Calculated properties

Sc on Hf's site near the interface of amorphous HfO2 on amorphous SiO2, 0.0 Å into the amorphous HfO2 from interface 2, at a site bonded to 7 O; HSE06 hybrid DFT (remark: one site in one model; this method missed its lab check); isotropic O-17 hyperfine coupling of the atom with the most spin (charge state 0): -39.1 MHz
amorphous indium gallium oxide with an atomic In:Ga ratio of 3:1, O atom (bonded to 4 In; 3.86 Å from the defect) at an O vacancy (charge +2; the missing O was bonded to 4 In; nearest metals In at 2.2 Å, In at 2.4 Å, In at 2.7 Å, In at 2.7 Å and In at 3.3 Å); LAK on r²SCAN geometries (remark: such values missed their lab check; a learned potential made the glass; includes a lasting rearrangement of the glass); quadrupole coupling C_Q of ¹⁷O: 2.80 MHz
HfZrO4 (#7), Ta_Hf–La_Hf, ordered alloy, lowest-energy configuration for each charge state; DD-r²SCAN (remark: the supercell may bias an open shell's anisotropy; not checked against measurements); lowest principal value of the elastic dipole (positive if it expands the crystal) (charge -1, Fermi level at the valence band top): 14.1 eV; middle principal value of the elastic dipole (positive if it expands the crystal) (charge -1, Fermi level at the valence band top): 19.5 eV; highest principal value of the elastic dipole (positive if it expands the crystal) (charge -1, Fermi level at the valence band top): 24.4 eV
an adlayer of CH3 on Al/Ru-terminated RuAl(110), 1.01 nm² cell; rev-vdW-DF2; work function (7.9 per nm²): 3.83 eV; mean Bader charge per adsorbate (7.9 per nm²): -0.40 e; work function (8.9 per nm²): 4.05 eV; mean Bader charge per adsorbate (8.9 per nm²): -0.41 e; work function (9.9 per nm²): 4.21 eV; mean Bader charge per adsorbate (9.9 per nm²): -0.40 e
monoclinic Ga2O3, Fe_Ga–Cl_O, charge +1, spin 5/2, on the O site with 3 Ga at a mean 1.91 Å and the Ga site with 6 O at a mean 2.00 Å, about C1 symmetry, nucleus: Cl with 2 Ga at 2.27 to 2.40 Å and 1 Fe at 2.40 Å, part of the defect, 2.4 Å from the atom with the most spin; DD-PBE0 on HSE06 geometries (remark: the isotropic part lacks core polarization); isotropic ³⁵Cl hyperfine coupling a: 7.37 MHz; axial ³⁵Cl hyperfine coupling b (A∥ = a + 2b): 2.47 MHz
single Br atom on free-standing 1L h-BN with a single B vacancy rimmed by 3 substitutional O atoms; RPBE-D3(0) on r²SCAN+rVV10 geometries (remark: r2SCAN+rVV10 missed the one such barrier measured; bonds of the sheet break open; the atom probably desorbs more easily than it passes; partly strain, at r2SCAN+rVV10's lattice constant); barrier to pass through the sheet from where it lands: 4.69 eV
dissociation of adsorbed MoF6 into adsorbed MoF5 and adsorbed F on the Si-terminated (110) surface of Mo3Si precovered with 14.8 F per nm², A = 1.35 nm²; rev-vdW-DF2 (remark: this method missed its lab check on clean surfaces' barriers; the layer has a lower arrangement that the search missed; the saddle has no imaginary mode on a rigid slab; the surface itself rearranges; the layer rearranges into a higher form than its reference, and a lower one may exist; may include a further rebuilding of the surface; any barrier to entering the layer is left out); energy of the transition state relative to the gas-phase reactant: -0.02 eV
ZrB2 (#191), zinc diffusion via vacancies, replacing zirconium, with a zirconium-site vacancy as its partner; PBEsol on r²SCAN geometries (remark: the same calculation in r2SCAN missed its lab check; may not be converged with the cell's size); activation energy of diffusion at a fixed vacancy concentration: 4.74 eV
B4C (#8), Bi_C center, Wyckoff 2a site with 6 B neighbours, mean distance 1.74 Å, chemical potentials set to the elemental phases; rev-vdW-DF2 with HSE06 band edges (remark: not converged with the cell's size; not checked against measurements); formation energy with Fermi level in mid gap: 8.39 eV; most stable charge with Fermi level in mid gap: 1 e
gaseous AuMe(PH3), name: methyl(phosphine)gold; G0W0@ωB97X-D3(BJ)//ωB97X-D3(BJ) (remark: not checked against measurements); binding energy of occupied level 7 (counted from the highest, with levels of like energy grouped): 15.1 eV; binding energy of occupied level 8 (counted from the highest, with levels of like energy grouped): 20.8 eV; binding energy of occupied level 9 (counted from the highest, with levels of like energy grouped): 22.3 eV
wurtzite GaN (P63mc), Cd on Ga's site next to Mg on Ga's site, charge -1, spin 1/2, about Cs symmetry, nucleus: Cd with 4 N at 2.14 to 2.25 Å, part of the defect, 2.25 Å from the atom with the most spin; PBEsol on HSE06 geometries (remark: the isotropic part lacks core polarization); isotropic ¹¹¹Cd hyperfine coupling a: 172 MHz; axial ¹¹¹Cd hyperfine coupling b (A∥ = a + 2b): -35.3 MHz
adsorbed CH3N → adsorbed CH3 + adsorbed N on θ-CuAl2(101) with Al/Cu termination; RPBE//rev-vdW-DF2 (remark: not checked against measurements; the surface itself rearranges); reaction energy (each species adsorbed separately): -0.17 eV
gaseous AlCl(OSiH3), name: chloro(siloxo)aluminium; binary-encounter-Bethe (BEB) theory on G0W0 levels//ωB97X-D3(BJ) (remark: this method missed its lab check); peak total electron-impact ionization cross section: 12.1 Å²
vapor-phase conversion of NiCl2 into Ni(C2H5)Cl2I via CH3CH2I oxidative addition; transition-state theory with Eckart tunneling on ωB97M-V//ωB97X-D3(BJ) (remark: this method missed its lab check on rates; may be far slower at low pressure; backside and radical paths weren't searched); log10 of the reaction probability per collision (100 °C, high-pressure limit): -21.0; log10 of the reaction probability per collision (200 °C, high-pressure limit): -17.4; log10 of the reaction probability per collision (300 °C, high-pressure limit): -15.1; log10 of the reaction probability per collision (400 °C, high-pressure limit): -13.4
monoclinic ZrO2 (#14), Y_Zr–Nb_Zr, charge -1, spin 1/2, about C1 symmetry, nucleus: O with 3 Zr at 2.12 to 2.29 Å and 1 Nb at 2.20 Å, 2.2 Å from the atom with the most spin; HSE06 hybrid DFT; principal ¹⁷O hyperfine value (smallest in size): 3.03 MHz; principal ¹⁷O hyperfine value (middle in size): 4.65 MHz; principal ¹⁷O hyperfine value (largest in size): -6.06 MHz; core-polarization part of the isotropic ¹⁷O hyperfine coupling: 1.20 MHz
diamond cubic Si (Fd-3m), As on Si's site next to S on Si's site, charge 0, spin 1/2, about Cs symmetry, nucleus: Si with 4 Si at 2.35 to 2.36 Å, 3.84 Å from the atom with the most spin, mean of 2 alike; PBEsol on HSE06 geometries (remark: the cell is far too small for this state); net spin on the atom (in its Voronoi cell): 0.009 electrons
Si3N4(10-10) (β phase, clean surface + 2.3 adsorbed HBr per nm²), cell area 1.32 nm²; r²SCAN+rVV10 (remark: a rebuilt layer, which a real surface needn't reach); highest occupied level of the slab's upper half (relative to vacuum): -5.60 eV; lowest unoccupied level of the slab's upper half (relative to vacuum): -2.64 eV
hydroxylated wurtzite ZnO(0001) with 5.6 bridging OH/nm², reaction O-SnMe3* + H2O → O-SnMe2(OH)* + CH4 (co-reactant's ligand exchange; following O-H* + SnMe4 → O-SnMe3* + CH4; the grafted Sn is bonded to one O of the surface), surface supercell of 1.08 nm²; r²SCAN+rVV10 (remark: the polar slab has an unscreened field; the saddle covers only a later part of the step); Sn-O distance at the transition state (a bond that the reaction forms): 2.07 Å; H-O distance at the transition state (a bond that the reaction forms): 0.99 Å; H-C distance at the transition state (a bond that the reaction forms): 1.45 Å; O-H distance at the transition state (a bond that the reaction breaks, shorter of two): 1.21 Å; O-H distance at the transition state (a bond that the reaction breaks, longer of two): 2.90 Å; Sn-C distance at the transition state (a bond that the reaction breaks): 2.53 Å
amorphous gallium zinc oxide with an atomic Ga:Zn ratio of 1:1, O atom (bonded to 1 Ga and 3 Zn; 3.03 Å from the defect) at an O vacancy holding two H (charge +2; as one H on metal and a hydroxyl; the missing O was bonded to 2 Ga and 1 Zn; nearest metals Ga at 1.9 Å, Ga at 1.9 Å, Ga at 3.5 Å, Zn at 3.8 Å and Ga at 3.8 Å); r2SCAN meta-GGA (remark: such values missed their lab check; a learned potential made the glass; includes a lasting rearrangement of the glass); quadrupole coupling C_Q of ¹⁷O: 2.56 MHz; field-gradient asymmetry η: 0.73
Ru2Al3 (#139), osmium diffusion via vacancies, replacing aluminum, with an aluminum-site vacancy as its partner; RPBE on r²SCAN geometries (remark: not checked against measurements; the host rearranges differently round the pair and the lone vacancy; in the lowest pair an atom of Ru has filled the Al vacancy and left its own site empty); solute-vacancy binding energy (positive if they attract): 0.61 eV
α-Al2O3(0001) (hydroxylated, bridging OH: 15.3 nm⁻²), loss peak (mostly the umbrella of CH3 bonded to Si) in the infrared difference spectrum (after less before, reacting groups only, field normal to the surface, 20 cm-1 line width) of the step O-SiMe3* + Al2Me6 → O-Al2Me5* + SiMe4 (earlier: SiMe3(NMe2) binds at O-H and loses NMe2 as HNMe2), simulation cell of 1.4 nm²; r²SCAN+rVV10 (remark: such values missed their lab check in r2SCAN+rVV10; the product may have lower forms); harmonic wavenumber: 1256 cm-1
bare hexagonal La2O3(0001), F atom (bonded to 3 La of the surface; F-surface La 2.38 to 2.55 Å) of reacted NF3 (split into NO (with O from the slab, on La and O) and 3 × F (on La)), coverage 0.83 per nm²; HSE06 ΔSCF on r²SCAN+rVV10 geometries (remark: its lab check passed, but had no case like this; other products may be lower; a little less sure, as it converged slowly); core-level F 1s binding energy (from the vacuum level of the adsorbate-free surface, calibrated to one measured line): 689.12 eV
H in place of one Mo atom 0.1 Å below the Mo/Si-terminated tetragonal MoSi2(110) surface, H sits at the side of the vacancy, whose formation is included; BEEF-vdW on rescaled rev-vdW-DF2 geometries (remark: the same calculation in rev-vdW-DF2 missed its lab check on pure metals); substitution energy (H taken from gaseous ½ H2, Mo returned to solid Mo): 1.51 eV; segregation energy (from the like site 4.6 Å deep, negative if this site is favored): -3.04 eV
AlN, Cd_Al center, q = +1, S = 1, approximate C1 symmetry; r²SCAN on HSE06 geometries; net spin on all the Al atoms: 0.00 electrons; net spin on all the Cd atoms: 0.11 electrons; net spin on all the N atoms: 1.89 electrons
amorphous gallium zinc oxide with an atomic Ga:Zn ratio of 5:1, O atom (neighbours Ga at 1.87 Å (which has 4 O), Ga at 1.88 Å (4 O), Zn at 1.93 Å (4 O); 2.53 Å from the defect) at an O vacancy (charge 0; the missing O was bonded to 2 Ga and 1 Zn; nearest metals Ga at 1.6 Å, Ga at 1.6 Å, Zn at 2.3 Å, Ga at 2.9 Å and Ga at 3.2 Å); r²SCAN ΔSCF (remark: not checked against measurements; a learned potential made the glass); core-level O 1s binding-energy shift (relative to its element's mean in the defect-free film): 0.31 eV
SiOₓ glass (x = 1.5, simulated as Si44O66), reaction Si-Si + H2 → Si-H + H-Si of one molecule with one Si-Si bond, reacting bond 2.36 Å, picked for a low TS and a low product, attacked Si CN = 2 O + 2 Si, leaving Si CN = 2 O + 2 Si, angles to the bond 100°/101°/108°; r²SCAN on r²SCAN+rVV10 geometries (remark: not checked against measurements; the glass is a bond-switching model); energy of the molecule beside the bond before it reacts (relative to the free gas and the empty glass): 0.42 eV
originally bare rutile-type GeO2(110) slab with 3.7 O nm⁻² removed and 2 Cl added in place of each, reaction O(surface) + 2 HCl(g) → 2 Cl(surface) + H2O(g), cell area 1.07 nm²; RPBE//r²SCAN+rVV10 (remark: not checked against measurements; sensitive to the slab's thickness); mean reaction energy (from zero up to this coverage): 0.12 eV; mean reaction energy (from 2.8 per nm² up to this coverage): 1.20 eV
polar orthorhombic Hf0.75Zr0.25O2 with Ti substituting for 3.12% of the cations, stress-free, single Hf23Zr8TiO64 special quasirandom structure, collective polarization reversal through the Pbcm intermediate with oxygen crossing the cation planes; HSE06 on r²SCAN+rVV10 geometries; calculated band gap (at the transition state): 4.77 eV
α-quartz SiO2 (P3221), N on O's site next to N on O's site, in its lowest form at each charge; HSE06 hybrid DFT (remark: the supercell may bias an open shell's anisotropy; depends on the cell's size; not checked against measurements); slope of the formation energy with tensile biaxial strain in the (001) plane (charge +1, Fermi level at the valence band top): 176 meV/%; slope of the formation energy with tensile strain under uniaxial stress along [100] (charge +1, Fermi level at the valence band top, minimum over orientations): 13 meV/%; slope of the formation energy with tensile strain under uniaxial stress along [100] (charge +1, Fermi level at the valence band top, maximum over orientations): 171 meV/%
m-HfO2, Ag_Hf center, charge +2, spin 1/2, about C1 symmetry, nucleus: O with 1 Ag at 2.02 Å and 2 Hf at 2.16 to 2.22 Å, 2.63 Å from the atom with the most spin; DD-PBE0 on HSE06 geometries; isotropic ¹⁷O hyperfine coupling a: -7.15 MHz; axial ¹⁷O hyperfine coupling b (A∥ = a + 2b): -7.35 MHz; quadrupole coupling eQVzz/h of ¹⁷O: -11.5 MHz; net spin on the atom (in its Voronoi cell): 0.042 electrons
amorphous gallium zinc oxide with an atomic Ga:Zn ratio of 2:1, O atom (bonded to 2 Ga and 1 Zn at 1.82 to 2.05 Å) (the lower in coupling of 2 such), undefected host, quenched structure no. 4; LAK on r²SCAN geometries (remark: such values missed their lab check; a learned potential made the glass); quadrupole coupling C_Q of ¹⁷O: 4.59 MHz
Sc atom inserted into amorphous Si2N2O, midgap Fermi level; r²SCAN+rVV10 on r²SCAN geometries (remark: not checked against measurements; a learned potential made the glass; the guest binds to a flaw of the glass in some cells); most stable charge state: 1 e